r2SCAN+rVV10 gives Cu2BeSnSe4 in I-4, no. 82 a theoretical density of 5.57 g/cm3, an energy relative to competing phases of 19 meV per atom and a cohesive energy E_c of 3.78 eV/atom.
HSE06 predicts that Ga3Al5O12 in C2/c, no. 15 has a theoretical density of 4.65 g/cm3 and an energy relative to competing phases of 7 meV per atom.
r2SCAN predicts that Na2Ta2WS6 in Cmc2_1, no. 36 has a theoretical density of 6.30 g/cm3, an energy relative to competing phases of 5 meV per atom and a cohesive energy E_c of 5.23 eV/atom.
r2SCAN+rVV10 gives InGaS3 in Pnnm, no. 58 a theoretical density of 4.18 g/cm3, an energy relative to competing phases of -8 meV per atom and a cohesive energy E_c of 3.78 eV/atom.
r2SCAN+rVV10 gives Zn2Sn2SbP3 in C2 a theoretical density of 4.98 g/cm3, an energy relative to competing phases of 32 meV per atom and a cohesive energy E_c of 3.15 eV/atom.
Experiment gives CuInSe2 (I-42d) a density of 5.75 g/cm³ and a cohesive energy of 3.239 eV per atom (mass spectrometry). r2SCAN+rVV10 gives chalcopyrite CuInSe2 in I-42d a theoretical density of 5.77 g/cm3, an energy relative to competing phases of -33 meV per atom and a cohesive energy E_c of 3.58 eV/atom.
revTPSS predicts that W2Cr3Ga in P-3m1, no. 164 has a theoretical density of 12.33 g/cm3 and a DOS at E_F of 0.33 per eV per atom.
r2SCAN gives Hf2TlSi2Sb2 in I4/mmm, no. 139 a theoretical density of 8.81 g/cm3, an energy relative to competing phases of 113 meV per atom, a cohesive energy E_c of 4.56 eV/atom and a DOS at E_F of 0.42 per eV per atom.
r2SCAN+rVV10 predicts that LiAgAl2Se4 in I-4, no. 82 has a theoretical density of 4.27 g/cm3, an energy relative to competing phases of -2 meV per atom and a cohesive energy E_c of 3.87 eV/atom.
r2SCAN predicts that MgAlF5 in C2/c has a theoretical density of 3.10 g/cm3, an energy relative to competing phases of 46 meV per atom and a cohesive energy E_c of 5.19 eV/atom.
PBEsol gives WAl2 in I4/mmm, no. 139 a theoretical density of 8.71 g/cm3, an energy relative to competing phases of 206 meV per atom and a DOS at E_F of 0.84 per eV per atom.
r2SCAN+D4 gives ScI2 in P-3m1, no. 164 a theoretical density of 4.78 g/cm3, an energy relative to competing phases of 25 meV per atom and a DOS at E_F of 0.52 per eV per atom.